Calculated properties

Task: estimate the MACE-MPA-0 (machine-learned potential) result for ZrTaNb (P3m1).
Answer: lowest optical phonon frequency at Γ (imaginary shown as negative) 92.15 cm⁻¹

Q: What does mBEEF give for NbW2Se6 (Cm)?
A: The near-Fermi-level density of states (DOS, window half-width ≈ 0.2 eV) is 0.396 states/eV per atom.

Q: What does PBEsol+DMFT give for Cr3GeP (Cmcm)?
A: The computed band gap is 0.00 eV.

Q: What does r2SCAN meta-GGA give for Zr10NbW (P-1)?
A: The near-Fermi-level density of states (DOS, window half-width ≈ 0.4 eV) is 1.319 states/eV per atom.

Task: estimate the r2SCAN meta-GGA result for Ti3Ru2Ir (I4/mmm) (I4/mmm order with 67% unlike pairs).
Answer: near-Fermi-level density of states (DOS, window half-width ≈ 0.4 eV) 0.869 states/eV per atom and relative energy vs. P4/mmm ordering -7.735 meV/atom

Task: estimate the WC result for CoFe2 (P-3m1) (+2.4% (0001) biaxial strain, out-of-plane dimension fixed).
Answer: magnetization M 2.30 μ_B/atom

Q: What does DFT (PBEsol) give for Sc3AsSeS (Imm2) (-1% biaxial strain in the (001) plane)?
A: The computed band gap is 0.00 eV.

Task: estimate the vdW-DF-cx result for ZrTiNi2Si2 (P-4m2).
Answer: computed band gap 0.80 eV

Task: estimate the PBEsol+DMFT result for TiNbCo5Pt (Pmm2).
Answer: computed band gap 0.00 eV

In the lab, Ga0.6In0.4P (alloy, F-43m) shows an optical gap of 1.85 eV (approximate, 3.5-4 nm film made by ion implantation on GaP(111), optical absorption).
Q: What does HSE06 hybrid DFT give for Ga3In2P5 (Cm) (uniaxially strained by -2.4% along [010]) (remark: doubtful: the k-mesh, or the interpolation on it, may be too coarse)?
A: The computed minimum direct band gap is 1.976 eV.

Q: What does MACE-MPA-0 (machine-learned potential) give for Co2MoTi3Si3 (Amm2) (remark: without LO-TO splitting)?
A: The highest optical phonon frequency at Γ is 405 cm⁻¹.

Task: estimate the r2SCAN meta-GGA result for In7AuBa2 (P-4m2).
Answer: computed band gap 0.00 eV

Task: estimate the r2SCAN meta-GGA result for HfTi3O8 (C2/m).
Answer: formation energy -3.48 eV per atom

When unstrained Ta2SrO6 (orthorhombic, Pnma) is measured, the band gap is 4.4 eV.
Q: What does r2SCAN meta-GGA give for Ta2SrO6 (P4/mmm) (ε_biax = -1% in the (001) plane)?
A: The computed minimum direct band gap is 3.188 eV.

Q: What does rVV10 give for Pb3O4 (P21/c)?
A: The Voigt–Reuss–Hill shear modulus is 16.75 GPa, the Young's modulus (Voigt–Reuss–Hill average) is 41.96 GPa and the Poisson's ratio (Hill) is 0.252.

Task: estimate the DFT (PBEsol) result for Cu3Pd2Co2 (Imm2) (uniaxially strained by +2% along [100]).
Answer: near-Fermi-level density of states (DOS, window half-width ≈ 0.2 eV) 1.056 states/eV per atom, spin polarization P close to the Fermi level -69.42 %, maximum spin magnetic moment on a single atom 1.839 μB, strain energy per atom 2.886 meV/atom and uniaxial stress σ (positive in tension) 3.570 GPa